When interstitial F at the coincidence interface of Al3Sc(111) with N-terminated wurtzite AlN(000-1) (one solute atom per 1.16 nm², with AlN strained 3.2% and 3.2% to fit a 4:13 surface-cell match at 13.9° rotation) is calculated with RPBE (remark: not checked against measurements; an idealized interface, with no sites tried inside the AlN), the minimum segregation energy over all sites, referenced to an interstitial site in bulk Al3Sc (negative = attractive) is -2.09 eV.